DFT results

We ran HSE06 on r²SCAN geometries on an O atom (bonded to 1 In, 1 Ga and 1 Zn at 1.82 to 2.13 Å) (the higher in coupling of 2 such) in amorphous InGaZnO4 with a low mass density of 4.75 g cm⁻³ (defect-free, quenched sample 2) (remark: such values missed their lab check; a learned potential made the glass) and found that its quadrupole coupling C_Q of ¹⁷O is 5.60 MHz.